Calculated properties

Within PET-OMat-S+D3(BJ) (machine-learned potential), trigonal NaLi₂YP₂ (sodium lithium yttrium phosphide) (space group P-3m1) is found to have a K0 of 57 GPa.